Crystal, Case, Theory, Remark, Result
the aqueous cleavage of the Si-N bond of SiF3-NH2 (a cluster model of silicon nitride) by H3PO4, "3 further explicit waters, etchant at 1 mol/L, an alternative to the lowest path found, associative path", LC-ωPBE-D3(BJ)/SMD//B3LYP-D4, "this method missed its lab check; rough, as a constrained structure stands in for a saddle; ωB97M-V's Si-N barriers are far below those from measured etch rates", ΔG‡ at 25 °C (maximum rise in G from the reactants or any prior minimum) 89.1 kJ/mol
Si-Si bond cleavage in SiH(OSiH3)2-SiH3 (a cluster model of the native oxide on silicon) by HF2⁻ in aqueous solution, "associative pathway, 3 additional explicit waters, etchant concentration 1 mol/L", PBE0-D3(BJ)/SMD//B3LYP-D4, "this method missed its lab check; rough, as its top isn't a saddle", ΔG‡ at 25 °C (maximum rise in G from the reactants or any prior minimum) 66.1 kJ/mol; log10 of the Eyring rate constant per bond (s⁻¹) at 25 °C and 1 M etchant 1.2
the aqueous cleavage of the Si-N bond of Si(NH2)F2-N(SiH3)2 (a cluster model of silicon nitride) by HF2⁻, "3 further explicit waters, etchant at 1 mol/L, an alternative to the lowest path found, associative path", r²SCAN-D4/SMD//B3LYP-D4, this method missed its lab check; ωB97M-V's Si-N barriers are far below those from measured etch rates, ΔG‡ at 25 °C (maximum rise in G from the reactants or any prior minimum) 69.5 kJ/mol
Si–Si bond cleavage in the SiGe cluster model SiH2(OH)-Si(SiH3)2GeH3 by OH⁻ in aqueous solution, "associative pathway, 3 additional explicit waters, etchant concentration 1 mol/L", ωB97M-V/C-PCM//B3LYP-D4, this method missed its lab check, ΔG‡ at 25 °C (maximum rise in G from the reactants or any prior minimum) 49.3 kJ/mol; log10 of the Eyring rate constant per bond (s⁻¹) at 25 °C and 1 M etchant 4.2
"aqueous cleavage of the Si-O bond of C6H18O3Si3 (SMILES C[Si]1(C)O[Si](C)(C)[O:2][Si:1](C)(C)O1, between its mapped atoms) by acid hydrolysis with H3O⁺", "3 additional explicit H₂O, etchant at 1 mol L⁻¹, alternative pathway (associative) rather than the lowest found", r²SCAN-D4/SMD//B3LYP-D4, "this method missed its lab check; probably too high, as the hydronium must stay beside the bond", ΔG‡ at 25 °C (maximum rise in G from the reactants or any prior minimum) 99.1 kJ/mol
wet-etch step in which aqueous OH⁻ breaks the Ge-O bond of the GeO2 cluster model GeCl(OH)2-OGeH3, "associative pathway, 3 additional explicit waters, etchant concentration 1 mol/L", LC-ωPBE-D3(BJ)/SMD//B3LYP-D4, this method missed its lab check, ΔG‡ at 25 °C (maximum rise in G from the reactants or any prior minimum) 58.4 kJ/mol; log10 of the Eyring rate constant per bond (s⁻¹) at 25 °C and 1 M etchant 2.6
"Si–O scission (cluster: Si(CH3)2(OH)-OH, model for: low-k SiCOH, etchant: aq. HF with H3O⁺)", "3 extra explicit H2O, [preassociated etchant] = 1 M, direct route, no adduct", ωB97M-V/C-PCM//B3LYP-D4, this method missed its lab check, ΔG‡ at 25 °C (maximum rise in G from the reactants or any prior minimum) 53.0 kJ/mol; log10(k_Eyring/s⁻¹) per bond at 25 °C with 1 mol/L pre-associated etchant 3.5
breaking of the Si–O bond in the SiO2 model compound Si(OSiH3)2F-OSiH3 by HF combined with ethanoic acid under aqueous conditions, "associative reaction path, 1 M etchant as a preformed complex, 3 added explicit waters", PBE0-D3(BJ)/SMD//B3LYP-D4, this method missed its lab check, ΔG‡ at 25 °C (maximum rise in G from the reactants or any prior minimum) 52.3 kJ/mol; log10(k_Eyring/s⁻¹) per bond at 25 °C with 1 mol/L pre-associated etchant 3.6
aqueous Si-N acid hydrolysis of Si(OH)2F-NHSiH3 (SiN cluster model) with H3O⁺, "associative pathway, 3 additional explicit waters, etchant concentration 1 mol/L", DLPNO-CCSD(T)/CBS//B3LYP-D4 plus ωB97M-V/SMD solvation, this method missed its lab check; ωB97M-V's Si-N barriers are far below those from measured etch rates, ΔG‡ at 25 °C (maximum rise in G from the reactants or any prior minimum) 49.7 kJ/mol; log10 of the Eyring rate constant per bond (s⁻¹) at 25 °C and 1 M etchant 4.1
the aqueous cleavage of the Ge-O bond of Ge(OH)F2-OGe(OH)3 (a cluster model of GeO2) by H3PO4, "3 further explicit waters, etchant at 1 mol/L, associative path", ωB97M-V/C-PCM//B3LYP-D4, this method missed its lab check, "overall free-energy barrier ΔG‡ (25 °C, largest climb from the reactants or any earlier minimum, even an off-pathway one) 40.9 kJ/mol; log10 of the Eyring rate constant per bond (s⁻¹) at 25 °C and 1 M etchant 5.6"
the aqueous cleavage of the Si-Si bond of SiH2-SiH2 in the ring SiH2(SiH2)3 (a cluster model of amorphous silicon) by F⁻, "3 further explicit waters, etchant at 1 mol/L, associative path", DLPNO-CCSD(T)/CBS//B3LYP-D4 plus ωB97M-V/SMD solvation, this method missed its lab check, ΔG‡ at 25 °C (maximum rise in G from the reactants or any prior minimum) 60.3 kJ/mol; log10 of the Eyring rate constant per bond (s⁻¹) at 25 °C and 1 M etchant 2.2
the aqueous cleavage of the Si-N bond of Si(OH)2-NH in the ring Si(OH)2NH(SiH2NH) (a cluster model of silicon nitride) by HF2⁻, "3 further explicit waters, etchant at 1 mol/L, associative path", ωB97M-V/SMD//B3LYP-D4, this method missed its lab check; ωB97M-V's Si-N barriers are far below those from measured etch rates, "ΔG‡ at 25 °C (maximum rise in G from the reactants or any prior minimum) 39.2 kJ/mol; log10 of the Eyring rate constant per bond (s⁻¹) at 25 °C and 1 M etchant 5.9; log k_2 (Eyring, per bond, k_2 in M⁻¹ s⁻¹, 25 °C, infinite dilution) 5.9"
the aqueous cleavage of the Ge-Ge bond of Ge(OH)3-GeH3 (a cluster model of germanium) by HF2⁻, "3 further explicit waters, etchant at 1 mol/L, an alternative to the lowest path found, associative path", r²SCAN-D4/SMD//B3LYP-D4, this method missed its lab check; ωB97M-V's barriers for Ge and SiGe are far above those from measured etch rates, ΔG‡ at 25 °C (maximum rise in G from the reactants or any prior minimum) 129.7 kJ/mol
wet-etch step in which aqueous F⁻ breaks the Y-O bond of the Y2O3 cluster model Y(OH)2(H2O)-OY(OH)2(H2O), "microsolvated by 3 extra waters, 1 mol/L etchant, metal binds the entering ligand first", LC-ωPBE-D3(BJ)/SMD//B3LYP-D4, "this method missed its lab check; the metal has fewer neighbors than in many solids, so may react far more easily than its film; the metal may hold too few waters; ωB97M-V's barriers on metals are below measured ones; forms with a further bridge, which can be much lower, were left out", ΔG‡ at 25 °C (maximum rise in G from the reactants or any prior minimum) 66.8 kJ/mol; log10 of the Eyring rate constant per bond (s⁻¹) at 25 °C and 1 M etchant 1.1
aqueous cleavage of the B-O bond of [B(OH)3-OSiH3]⁻ (a cluster model of borosilicate glass) by F⁻, "extra explicit H2O: 3, etchant: 1 mol/L, mechanism: dissociative", LC-ωPBE-D3(BJ)/SMD//B3LYP-D4, this method missed its lab check; continuum solvation is poor at so high a charge, ΔG‡ at 25 °C (maximum rise in G from the reactants or any prior minimum) 72.8 kJ/mol; log10 of the Eyring rate constant per bond (s⁻¹) at 25 °C and 1 M etchant 0.0
the aqueous cleavage of the Hf-N bond of Hf(OH)3-NHHf(OH)3 (a cluster model of the oxidised surface of a nitride of Hf) by water, "3 further explicit waters, in pure water, hydrolysis", PBE0-D3(BJ)/SMD//B3LYP-D4, "this method missed its lab check; the metal has fewer neighbors than in many solids, so may react far more easily than its film; the metal may hold too few waters; ωB97M-V's barriers on metals are below measured ones; forms with a further bridge, which can be much lower, were left out", ΔG‡ at 25 °C (maximum rise in G from the reactants or any prior minimum) 45.9 kJ/mol; log10 of the pseudo-first-order Eyring rate constant per bond in s⁻¹ at 25 °C in pure water 4.8